Simulation summary

Crystal; System; Method; Remark; ²H QCC (C_Q) [MHz]; Quadrupolar asymmetry
amorphous InGaZnO4 of low density (4.75 g/cm³); "H atom (neighbours Zn at 1.55 Å (which has 2 O); nearest O at 2.78 and 2.85 Å) at interstitial H (charge -1; as H on metal; nearest metals Zn at 1.6 Å, In at 2.5 Å, Zn at 2.7 Å, Zn at 3.0 Å and In at 3.1 Å)"; r2SCAN; "such values missed their lab check, which had only other elements; a learned potential made the glass; usually not the lowest form at this charge; includes a lasting rearrangement of the glass"; 0.073; 0.08